First-principles data

Task: estimate the r²SCAN+D4 result for BaAu2F12 in P-4m2 (remark: doubtful: it includes the strain energy of another functional's geometry).
Answer: formation energy -1.69 eV per atom